{"compound": "Si0.5Ge0.5(100)-(2×1), with one H on each dimer atom versus amorphous SiO2 with 4.1 OH per nm²", "system": "initial uptake of bis(cyclopentadienyl)ruthenium with no inhibitor, precursor at 10 Pa", "method": "transition-state theory on r2SCAN+rVV10 (no better than guessing on published processes)", "remark": "this method missed its lab check on sticking probabilities; first steps on ideal surfaces, not a film's selectivity; one patch of a glass that a learned potential made; the slab has a lower form; this approach missed its lab check on selectivity", "base-10 logarithm of the uptake rate on H-passivated SiGe divided by that on SiO2 at 150 °C": -0.1, "base-10 logarithm of the uptake rate on H-passivated SiGe divided by that on SiO2 at 250 °C": -0.9, "base-10 logarithm of the uptake rate on H-passivated SiGe divided by that on SiO2 at 350 °C": -1.3}
{"compound": "amorphous HfO2 with 6.7 OH per nm²", "system": "reaction O-[C2H6ClSi]* + HfCl4 → O-HfCl3* + [C2H6ClSi]Cl at a full inhibitor layer of dichlorodimethylsilane (bound by SiMe2Cl2 + H* → SiC2H6Cl* + HCl; 3.3 per nm²), less one molecule per cell,, 1.19 nm² cell", "method": "optB88-vdW//r2SCAN+rVV10", "remark": "not checked against measurements; one patch of a glass that a learned potential made; other bonds change too", "energy of the adsorbed products relative to the separated reactants [eV]": -0.31, "ΔE, separated reactants → separated products [eV]": -0.24}
{"compound": "clean tungsten (110) surface", "system": "reaction Hf(NO3)4 → HfN4O12* (with its ring open) at a full inhibitor layer of aniline (bound by aniline → C6H6N* + ½ H2; 2.7 per nm²), less one molecule per cell,, surface cell area 1.48 nm²", "method": "rev-vdW-DF2//r2SCAN+rVV10", "remark": "not checked against measurements; other bonds change too", "energy of the adsorbed products relative to the separated reactants [eV]": -8.98}
{"compound": "disordered RuO2 on Ru(0001) with an OH density of 3.8 nm⁻² (ruthenium native-oxide model)", "system": "reaction Ru(tmm)(CO)3 → Ru(tmm)(CO)2* + CO (Ru(tmm)(CO)3 = tricarbonyl(trimethylenemethane)ruthenium) at a full inhibitor layer of acetylacetone (enol) (bound by Hacac + OH* → C5H7O2* + H2O; 2.5 per nm²), less one molecule per cell,, surface cell area 1.57 nm²", "method": "r2SCAN+rVV10", "remark": "a spectator ligand has slipped on or left its metal; an unconfirmed saddle; one patch of a glass that a learned potential made", "net Bader charge of the reacting O atom at the TS [e]": -1.07, "net Bader charge of the reacting Ru atom at the TS [e]": 0.95, "net Bader charge of the reacting C atom at the TS [e]": 0.95}
{"compound": "SiOCH model surface of methylated a-SiO2 (2.8 Si-CH3/nm², 1.4 OH/nm²)", "system": "hydridodimethylaluminium adsorbed on a full inhibitor layer of (dimethylamino)trimethylsilane (bound by SiMe3(NMe2) + H* → SiC3H9* + C2H7N; 0.7 per nm²), surface cell area 1.45 nm²", "method": "HSE06-D3(BJ)//r2SCAN+rVV10", "remark": "not checked against measurements; one patch of a glass that a learned potential made; the slab may have a lower form", "non-dissociative adsorption energy (negative if bound) [eV]": -0.89}
{"compound": "clean molybdenum (110) surface", "system": "H2 adsorbed on a full inhibitor layer of N,N-dimethylaniline (bound by PhNMe2 → C8H10N* + ½ H2; 2.0 per nm²), surface cell area 1.54 nm²", "method": "RPBE//r2SCAN+rVV10", "remark": "r2SCAN+rVV10 missed its lab check on layers' densities and losses", "non-dissociative adsorption energy (negative if bound) [eV]": 0.04}
{"compound": "clean TiN(100)", "system": "tricarbonyl(trimethylenemethane)ruthenium adsorbed on a full inhibitor layer of 2,2,6,6-tetramethyl-3,5-heptanedione (enol) (bound by Hthd → C11H19O2* + ½ H2; 1.7 per nm²), surface cell area 1.78 nm²", "method": "r2SCAN+rVV10", "min. d(H···H) between adsorbate and inhibitor [Å]": 2.22, "height of the precursor's Ru relative to the undisturbed layer's topmost non-H atom [Å]": 1.4, "net QTAIM (Bader) charge of the adsorbed species [e]": -0.02}
{"compound": "amorphous Al2O3 with 7.2 OH/nm²", "system": "reaction O-H* + ZnEt2 → O-ZnEt* + C2H6 (ZnEt2 = diethylzinc) at a full inhibitor layer of aniline (bound by aniline + OH* → C6H6N* + H2O; 4.5 per nm²), surface cell area 1.11 nm²", "method": "rev-vdW-DF2//r2SCAN+rVV10", "remark": "not checked against measurements; one patch of a glass that a learned potential made; the slab has a lower form", "transition-state energy relative to the separated reactants [eV]": 1.74, "reaction barrier from the adsorbed state [eV]": 2.14, "ΔE_TS = E_TS(with inhibitor) − E_TS(without inhibitor), best site on each surface [eV]": 2.16, "energy of the adsorbed products relative to the separated reactants [eV]": -0.83, "ΔE, separated reactants → separated products [eV]": -0.62}
{"compound": "clean copper (111) surface", "system": "reaction C4H7O2* → C3H7* + CO2 at a full inhibitor layer of butanoic acid (bound by nPrCOOH → C4H7O2* + ½ H2; 6.1 per nm²), surface cell area 1.48 nm²", "method": "transition-state theory on optB88-vdW//r2SCAN+rVV10", "remark": "r2SCAN+rVV10 missed its lab check on layers' densities and losses; with estimated vibrations", "forward Arrhenius activation energy at 250 °C [eV]": 2.77, "common logarithm of the forward-reaction rate coefficient in s⁻¹ at 250 °C": -13.5, "common logarithm of the rate coefficient for the reverse process (per second) at 250 °C": 9.2}
{"compound": "hydroxylated hexagonal La2O3(0001), with 10.0 OH per nm²", "system": "reaction [C4H9S]* + MoO2Cl2 → Cl* + [C4H9S]MoO2Cl at a full inhibitor layer of butanethiol (bound by BuSH + OH* → C4H9S* + H2O; 5.8 per nm²), less one molecule per cell,, 1.20 nm² cell", "method": "r2SCAN+rVV10", "remark": "not checked against measurements; other bonds change too; the slab has a lower form; the surface has many forms, and lower ones may exist", "ΔE, separated reactants → separated products [eV]": -0.06}
{"compound": "clean ruthenium (0001) surface", "system": "reaction Ru(tmm)(CO)3 → C7H5O3Ru* + H* (by C-H scission; Ru(tmm)(CO)3 = tricarbonyl(trimethylenemethane)ruthenium) at a full inhibitor layer of dichlorodimethylsilane (bound by SiMe2Cl2 → SiC2H5Cl2* + ½ H2; 2.5 per nm²), surface cell area 1.57 nm², p = 10 Pa", "method": "transition-state theory on optB88-vdW//r2SCAN+rVV10", "remark": "not checked against measurements; a higher saddle may lie on the way; an unconfirmed saddle; may include the layer's own decomposition; other bonds change too; the true top may be higher; with estimated vibrations", "lg of the reactive collision probability at the surface at 250 °C": 0.0}
{"compound": "clean cobalt (0001) surface", "system": "reaction Ru(tmm)(CO)3 → Ru(tmm)(CO)2* + CO* (Ru(tmm)(CO)3 = tricarbonyl(trimethylenemethane)ruthenium) at a full inhibitor layer of trimethoxy(propyl)silane (bound by Si(nPr)(OMe)3 → SiC6H15O3* + ½ H2; 1.4 per nm²), surface cell area 1.47 nm², p = 10 Pa", "method": "transition-state theory on rev-vdW-DF2//r2SCAN+rVV10", "remark": "not checked against measurements; from a constrained structure, not a true saddle; the inhibitors move aside, over an unknown barrier; with estimated vibrations", "log10 of the forward turnover frequency in s⁻¹ at 250 °C, neglecting the reverse reaction": 4.2}
{"compound": "amorphous Ta2O5 with 4.7 OH/nm²", "system": "reaction [C4H9S]* + MoCl5 → Cl* + [C4H9S]MoCl4 at a full inhibitor layer of butanethiol (bound by BuSH + OH* → C4H9S* + H2O; 3.1 per nm²), less one molecule per cell,, surface cell area 1.27 nm², p = 10 Pa", "method": "transition-state theory on rev-vdW-DF2//r2SCAN+rVV10", "remark": "not checked against measurements; one patch of a glass that a learned potential made; the slab has a lower form; with estimated vibrations", "Arrhenius E_a of the reaction from the adsorbed state at 400 °C [eV]": 0.18, "decadic logarithm of the rate coefficient in s⁻¹ for reaction out of the adsorbed state at 400 °C": 11.9, "common logarithm of the rate coefficient for the reverse process (per second) at 400 °C": 12.3}
{"compound": "F/NH-terminated amorphous Si3N4 (4.3 F nm⁻², 4.3 NH nm⁻²)", "system": "reaction N-H* + Mo(PhEt)2 → N-Mo(PhEt)(PhEt·H)* (Mo(PhEt)2 = bis(ethylbenzene)molybdenum), surface cell area 1.16 nm²", "method": "HSE06-D3(BJ)//r2SCAN+rVV10", "remark": "r2SCAN+rVV10 missed its lab check on barriers; a lower path may exist; a structure isn't fully relaxed; its edge-sharing tetrahedra may be unusually reactive; one patch of a glass that a learned potential made; the slab has a lower form", "transition-state energy relative to the separated reactants [eV]": 1.10}
{"compound": "bare cubic TaN(100), distorted", "system": "full inhibitor layer of bis(dimethylamino)dimethylsilane (bound by SiMe2(NMe2)2 → SiC4H12N* + C2H6N*), 1.54 nm² cell, 1.3 molecules per nm²", "method": "optB88-vdW//r2SCAN+rVV10", "remark": "r2SCAN+rVV10 missed its lab check on layers' densities and losses; its electronic state is in doubt", "mean per-molecule reaction energy (ΔE) [eV]": -2.40}
{"compound": "clean rhodium (111) surface", "system": "reaction [C4H9S]* + MoCl5 → Cl* + [C4H9S]MoCl4 at a full inhibitor layer of butanethiol (bound by BuSH → C4H9S* + ½ H2; 7.0 per nm²), surface cell area 0.99 nm²", "method": "optB88-vdW//r2SCAN+rVV10", "remark": "not checked against measurements; a surface atom is drawn up, over an unknown barrier; an inhibitor lifts off the surface, over an unknown barrier; from a constrained structure, not a true saddle; its electronic state is in doubt; r2SCAN+rVV10's magnetism here may be an artefact; the adsorbed precursor is ionized, so this holds only at about one per cell", "reaction barrier from the adsorbed state [eV]": 3.68}
{"compound": "model of the native oxide film on cobalt, wurtzite CoO(0001) with bridging OH at a surface density of 5.7 nm⁻²", "system": "reaction O-[C4H12NSi]* + Hf(NMe2)4 → O-Hf(NMe2)3* + [C4H12NSi]NMe2 (Hf(NMe2)4 = tetrakis(dimethylamido)hafnium) at a full inhibitor layer of bis(dimethylamino)dimethylsilane (bound by SiMe2(NMe2)2 + H* → SiC4H12N* + C2H7N; 2.8 per nm²), less one molecule per cell,, surface cell area 1.40 nm²", "method": "r2SCAN+rVV10", "remark": "not checked against measurements", "ΔE, separated reactants → separated products [eV]": -0.27}
{"compound": "amorphous InGaZnO4 with 6.9 OH/nm²", "system": "reaction HfCp(NMe2)3 → Hf(C5H5)(NMe2)2* + NMe2* (with further changes of bonds; HfCp(NMe2)3 = (cyclopentadienyl)tris(dimethylamido)hafnium), surface cell area 1.16 nm², p = 10 Pa", "method": "transition-state theory on rev-vdW-DF2//r2SCAN+rVV10", "remark": "this method missed its lab check on sticking probabilities; a lower path may exist; crowded by its periodic images; one patch of a glass that a learned potential made; other bonds change too; the product can fall back, so it assumes a further step that takes 1 s; the slab has a lower form; with estimated vibrations", "log10 of the net rate per site in s⁻¹ at 150 °C, ignoring competing reactions": -9.5, "log10 of the net rate per site in s⁻¹ at 250 °C, ignoring competing reactions": -7.7, "log10 of the net rate per site in s⁻¹ at 350 °C, ignoring competing reactions": -8.8, "log10 of the net rate per site in s⁻¹ at 450 °C, ignoring competing reactions": -10.2}
{"compound": "(0001)-oriented wurtzite ZnO with a hydroxyl-terminated surface carrying 5.6 bridged OH groups/nm²", "system": "reaction Hf(NMe2)4 → Hf(NMe2)3* + NMe2* (Hf(NMe2)4 = tetrakis(dimethylamido)hafnium) at a full inhibitor layer of aniline (bound by aniline + OH* → C6H6N* + H2O; 4.9 per nm²), surface cell area 1.44 nm², p = 10 Pa", "method": "transition-state theory on r2SCAN+rVV10", "remark": "not checked against measurements; from a constrained structure, not a true saddle; the polar slab has an unscreened field; with estimated vibrations", "log10 of the prefactor of the reaction from the adsorbed state in s⁻¹ at 250 °C": 7.7, "decadic logarithm of the rate coefficient in s⁻¹ for reaction out of the adsorbed state at 250 °C": -67.0}